TaFeCa2O6 in P4/mmm, No. 123, cell parameters taken from Pb2FeTaO6 by PBEsol → DOS within ~0.2 eV of EF 0.287 states/eV per atom, DOS spin polarization near EF -44.46 %, largest atomic spin magnetic moment 3.230 Bohr magnetons